Task: estimate the r²SCAN result for Li$_{2}$RhAl (F-43m) (under uniaxial strain of +3.6% in the [110] direction, other dimensions fixed) (remark: doubtful).
Answer: ΔE vs. the undeformed cell 7.732 meV/atom

Q: What does GFN1-xTB (tight binding) give for ordered In$_{0.5}$Ga$_{0.5}$N (P3m1) (biaxial ε$_{∥}$ = +1%, (10-10) plane)?
A: The ΔE vs. the undeformed cell is 1.458 meV/atom and the mean biaxial stress (tension positive) is 1.552 GPa.